Simulation summary

crystal & symmetry & case & theory & remark & result \\
\hline
quartz (silicon dioxide) & P3₂21 & Cu interstitial defect next to substitutional Sn on the Si site (Cuᵢ–Sn_Si), charge 0, spin 1/2, about C1 symmetry, nucleus: O with 2 Si at 1.61 to 1.62 Å, 3.2 Å from the atom with the most spin & r²SCAN on HSE06 geometries & this charge is never the stable one; in a test radical the isotropic part was over 25% off the all-electron value & isotropic ¹⁷O HFCC -37.7 MHz; ¹⁷O anisotropic hfi parameter (A∥ − a)/2 -4.03 MHz \\
WC & P-6m2 & B trapped at a vacancy of W, B next to 2 C & r²SCAN+rVV10 on rescaled r²SCAN geometries & not checked against measurements & ZPE-uncorrected E_bind(B_i–vacancy) with attraction taken as positive 1.89 eV; B–vacancy binding energy (relative to interstitial B, positive for attraction, with r2SCAN ZPE correction) 1.91 eV \\